First-principles data

With r2SCAN+rVV10, we obtain for C9H6O4Zn (P21/c) a band gap pressure coefficient of -147 meV/GPa, a calculated volume deformation potential of the band gap aV of 2.19 eV, a calculated direct band gap deformation potential ∂Eg,dir/∂ln V of 1.84 eV and a bulk modulus of 14.9 GPa.
With r2SCAN, we obtain for Dy3Au3Sb4 (I-43d) (remark: 4f levels left out) a band gap pressure coefficient of -2.8 meV/GPa, a calculated volume deformation potential of the band gap aV of 0.25 eV, a calculated direct band gap deformation potential ∂Eg,dir/∂ln V of -1.29 eV and a bulk modulus of 88.6 GPa.
Calculations on Tl2SrTa2O7 (I4/mmm) with r2SCAN yield a band gap pressure coefficient of -70.1 meV/GPa, a calculated volume deformation potential of the band gap aV of 4.23 eV, a calculated direct band gap deformation potential ∂Eg,dir/∂ln V of 1.75 eV and a bulk modulus of 60.3 GPa.
With r2SCAN+rVV10, we obtain for calcium amidoborane (C2) a band gap pressure coefficient of -31.7 meV/GPa, a calculated volume deformation potential of the band gap aV of 0.67 eV, a calculated direct band gap deformation potential ∂Eg,dir/∂ln V of -0.48 eV and a bulk modulus of 21.3 GPa.
Calculations on LaAuSn (F-43m) with r2SCAN yield a band gap pressure coefficient of 12.9 meV/GPa, a calculated volume deformation potential of the band gap aV of -0.97 eV, a calculated direct band gap deformation potential ∂Eg,dir/∂ln V of -5.49 eV and a bulk modulus of 75.1 GPa.
Calculations on lithium pyroarsenate (P-1) with r2SCAN yield a band gap pressure coefficient of 44.8 meV/GPa, a calculated volume deformation potential of the band gap aV of -2.31 eV, a calculated direct band gap deformation potential ∂Eg,dir/∂ln V of -2.23 eV and a bulk modulus of 51.5 GPa.
With r2SCAN+rVV10, we obtain for CaB2O(OH)6·2H2O (P-1) a band gap pressure coefficient of 103 meV/GPa, a calculated volume deformation potential of the band gap aV of -5.14 eV, a calculated direct band gap deformation potential ∂Eg,dir/∂ln V of -5.29 eV and a bulk modulus of 50.0 GPa.
With r2SCAN, we obtain for K6MgO4 (P63mc) a band gap pressure coefficient of 88.0 meV/GPa, a calculated volume deformation potential of the band gap aV of -3.44 eV, a calculated direct band gap deformation potential ∂Eg,dir/∂ln V of -3.44 eV and a bulk modulus of 39.1 GPa.
Calculations on FeCrO4F (C2/c) with r2SCAN+U yield a band gap pressure coefficient of 13.0 meV/GPa, a calculated volume deformation potential of the band gap aV of -0.38 eV, a calculated direct band gap deformation potential ∂Eg,dir/∂ln V of -1.45 eV, a volume scaling exponent of the magnetic moment of 0.05 and a bulk modulus of 29.5 GPa.
With r2SCAN, we obtain for Sr7Y6SF30 (R-3) a band gap pressure coefficient of 47.2 meV/GPa, a calculated volume deformation potential of the band gap aV of -4.43 eV, a calculated direct band gap deformation potential ∂Eg,dir/∂ln V of -4.43 eV and a bulk modulus of 93.9 GPa.
Calculations on BaLa2TiN4 (Cmcm) with r2SCAN yield a band gap pressure coefficient of -20.9 meV/GPa, a calculated volume deformation potential of the band gap aV of 2.20 eV, a calculated direct band gap deformation potential ∂Eg,dir/∂ln V of 2.13 eV and a bulk modulus of 105 GPa.
Calculations on strontium diselenite (P-1) with r2SCAN yield a band gap pressure coefficient of -14.8 meV/GPa, a calculated volume deformation potential of the band gap aV of 0.47 eV, a calculated direct band gap deformation potential ∂Eg,dir/∂ln V of 0.16 eV and a bulk modulus of 32.0 GPa.
With r2SCAN, we obtain for KSn4(PO4)3 (R3c) a band gap pressure coefficient of -45.7 meV/GPa, a calculated volume deformation potential of the band gap aV of 0.70 eV, a calculated direct band gap deformation potential ∂Eg,dir/∂ln V of 0.70 eV and a bulk modulus of 15.4 GPa.
With r2SCAN, we obtain for BiSc3(BO3)4 (R32) a band gap pressure coefficient of 28.3 meV/GPa, a calculated volume deformation potential of the band gap aV of -4.37 eV and a bulk modulus of 155 GPa.
Calculations on SnP2Se6 (R3) with r2SCAN+rVV10 yield a band gap pressure coefficient of -1.7 meV/GPa, a calculated volume deformation potential of the band gap aV of 0.03 eV, a calculated direct band gap deformation potential ∂Eg,dir/∂ln V of 0.49 eV and a bulk modulus of 19.4 GPa.
Calculations on NiPd2F9 (P321) with r2SCAN+U yield a band gap pressure coefficient of 4.0 meV/GPa, a calculated volume deformation potential of the band gap aV of -0.09 eV, a calculated direct band gap deformation potential ∂Eg,dir/∂ln V of -0.33 eV, a volume scaling exponent of the magnetic moment of -0.20 and a bulk modulus of 23.4 GPa.